First-principles data

| Formula | Space group | Case | Functional | Remark | Specific surface energy [J/m^2] |
|---|---|---|---|---|---|
| Ag8Ga | I4/mmm | (110) surface, 12.1 Å film | HSE12s | doubtful: it includes the strain energy of another functional's geometry | 0.87 |
| Rh2CuAl | Fm-3m | (110) surface, 8.3 Å film | r2SCAN+D3(BJ) | - | 2.55 |
| UHg2 | P6/mmm | (10-10) surface, 13.2 Å film | r²SCAN | - | 1.01 |
| K2CuNbSe4 | Fddd | (010) surface, 10.0 Å film | HISS | doubtful: it includes the strain energy of another functional's geometry | 0.22 |
| SrAgIn2Sn | I4mm | (100) surface, 6.9 Å film | PBEsol | - | 0.67 |
| V4Pt5Au | P4/mmm | (110) surface, 3.8 Å film | PBEsol | - | 2.55 |
| Y5AuCu4 | P4/mmm | (101) surface, 10.2 Å film | r²SCAN | - | 1.42 |
| LaRhNiSnSb | P4/nmm | (100) surface, 4.4 Å film | SG4 | doubtful: it includes the strain energy of another functional's geometry | 1.14 |
| Pd2ZnIn2 | P4/mbm | (100) surface, 3.4 Å film | optPBE-vdW | doubtful: it includes the strain energy of another functional's geometry | 1.05 |
| RuPt | P4/mmm | (110) surface, 11.4 Å film | vdW-DF-cx | doubtful: it includes the strain energy of another functional's geometry | 3.00 |
| HfZrO | P3m1 | (11-20) surface, 8.1 Å film | PBEsol | - | 2.07 |
| Mn2CoSn | F-43m | (110) surface, 6.3 Å film | r²SCAN | doubtful: it includes the strain energy of another functional's geometry | 0.90 |
| Zn2PAt | I-42d | (110) surface, 8.5 Å film | PBEsol | - | 0.40 |
| BaPt2Zn4 | P42/mnm | (100) surface, 11.8 Å film | LDA | doubtful: it includes the strain energy of another functional's geometry | 1.74 |
| Ta2Rh3 | Fdd2 | (010) surface, 9.8 Å film | PET-OMat-S (machine-learned potential) | - | 2.52 |
| Mg4Pt3 | R-3m | (0001) surface, 21.2 Å film | PET-OMAD-S (machine-learned potential) | - | 0.93 |
| PtAgCu2 | R-3m | (11-20) surface, 4.1 Å film | PBEsol | - | 1.82 |
| YMn2GeSi | I4mm | (100) surface, 3.9 Å film | HSE06 | doubtful: it includes the strain energy of another functional's geometry | 1.48 |
| HfAgZn | P4/nmm | (001) surface, 10.7 Å film | SevenNet-0 (machine-learned potential) | - | 2.39 |
| MoNi3 | P63/mmc | (10-10) surface, 4.3 Å film | HSE06 | doubtful: it includes the strain energy of another functional's geometry | 2.36 |
| SrTcO3 | C2/m | (100) surface, 12.2 Å film | MACE-MPA-0+D3(BJ) (machine-learned potential) | - | 0.78 |
| LaSc2Al3 | P4/mmm | (110) surface, 12.2 Å film | mBEEF | doubtful: it includes the strain energy of another functional's geometry | 1.07 |
| RbGdTe4 | P4/nbm | (100) surface, 10.1 Å film | HSEsol | doubtful: it includes the strain energy of another functional's geometry | 0.42 |
| ordered AgCl0.5Br0.5 | Fmm2 | (010) surface, 17.7 Å film | r²SCAN | - | 0.10 |
| In3As2Sb | Cmc21 | (110) surface, 13.0 Å film | PBEsol | - | 0.43 |
| In2Ga3N3As2 | Cm | (010) surface, 3.6 Å film | HSE06 | doubtful: it includes the strain energy of another functional's geometry | 0.37 |
| TlCoBiCl6 | P312 | (11-20) surface, 10.0 Å film | PBEsol | - | 0.15 |
| AgCuSn | I4/mmm | (100) surface, 6.2 Å film | PET-OMAD-S (machine-learned potential) | - | 0.91 |
| BaAuNiSn2 | P4/nmm | (100) surface, 4.7 Å film | SCAN+rVV10 | doubtful: it includes the strain energy of another functional's geometry | 0.81 |
| Mo2RuTe4 | P-1 | (010) surface, 13.9 Å film | HSE06 | doubtful: it includes the strain energy of another functional's geometry | 0.21 |
| RhAsTe | P213 | (001) surface, 9.2 Å film | r²SCAN | - | 0.92 |
| Na3ScF6 | P21/c | (001) surface, 16.2 Å film | r²SCAN | - | 0.50 |